{"compound": "Rb2Pu2O7", "space_group": "Imma", "method": "r²SCAN+U", "E_form [eV/atom]": -2.5}
{"compound": "Mg2Cu3Ge", "space_group": "P63/mmc", "method": "r2SCAN", "E_form [eV/atom]": -0.2}
{"compound": "Pd3Bi2S2", "space_group": "I213", "method": "r2SCAN", "E_form [eV/atom]": -0.4}
{"compound": "Mn3Sn", "space_group": "Fm-3m", "method": "r2SCAN", "E_form [eV/atom]": 0.0}